First-principles data

elementary step cyclo[CCCH₂CH₂CCCH₂CH]* → cyclo[CCCH₂CHCCCHCH₂]* + H* on the Ir(211) surface by rev-vdW-DF2 => C–H distance in the transition state, breaking bond 1.57 Å, transition-state imaginary-mode wavenumber with immobile slab atoms, sign dropped 786 cm-1, net charge on the adsorbate at the saddle point (Bader partitioning) -0.65 e, ZPE difference between transition state and initial state -0.15 eV